RPBE on r²SCAN+rVV10 geometries predicts that single Nb atom on freestanding pristine monolayer ZrS2 in the 1T phase (remark: not checked against measurements) has an activation energy for penetration of the sheet from the site where it lands of 2.21 eV. rev-vdW-DF2 on r²SCAN+rVV10 geometries predicts that single Cr adatom on a free-standing pristine 1H-WS2 monolayer (remark: not checked against measurements; assumes that the spin changes freely) has an activation energy for penetration of the sheet from the site where it lands of 2.76 eV. rev-vdW-DF2 on r²SCAN+rVV10 geometries gives Mo single atom on a free-standing 1H-WSe2 monolayer with a single O-for-Se substitution in the top Se layer (remark: not checked against measurements; assumes that the spin changes freely) a penetration barrier from above, relative to the landing site of 0.31 eV and a bottom-to-top penetration barrier (Eb) from the as-landed adsorbed state of 0.17 eV. r²SCAN+rVV10 gives single Ta atom on freestanding monolayer 1H-WS2 with a V_W defect (remark: not checked against measurements; the atom falls into the opening, which then holds it; leaving the opening costs more) an activation energy for penetration of the sheet from the site where it lands of 0.00 eV. r²SCAN+rVV10 gives Ca adatom on free-standing 1H-MoS2 monolayer with a MoS_3 vacancy cut from the upper face, one Mo removed with three of its S neighbours (remark: not checked against measurements; leaving the opening costs more) a penetration barrier from above, relative to the landing site of 1.24 eV and a bottom-to-top penetration barrier (Eb) from the as-landed adsorbed state of 1.31 eV. rev-vdW-DF2 on r²SCAN+rVV10 geometries gives single Hf atom on freestanding pristine monolayer TiS2 in the 1T phase (remark: not checked against measurements; a trap on the path costs more to leave) an activation energy for penetration of the sheet from the site where it lands of 1.39 eV. HSE06+rVV10 on r²SCAN+rVV10 geometries gives one Zn atom on a free-standing trigonal-prismatic (1H) WSe2 monolayer missing two adjacent Se atoms from its upper face (remark: not checked against measurements) a penetration barrier from above, relative to the landing site of 3.16 eV, a bottom-to-top penetration barrier (Eb) from the as-landed adsorbed state of 2.33 eV and a ΔE‡ for passage through the sheet from the most stable site of 3.25 eV. r²SCAN+rVV10 predicts that one Fe atom on free-standing monolayer h-BN with a four-atom hole (one N and its three neighbours) whose 6 rim atoms are replaced by O (remark: not checked against measurements) has an activation energy for penetration of the sheet from the site where it lands of 0.72 eV.